DFT results

Hf2WTaO8 (space group Cmmm, #65)
functional: PET-OMat-S (machine-learned potential)
lowest optical phonon at the zone centre (negative if imaginary): 80.39 cm⁻¹

K2PtC2 (space group P-3m1, #164)
functional: PBE
lowest optical phonon at the zone centre (negative if imaginary): 51.68 cm⁻¹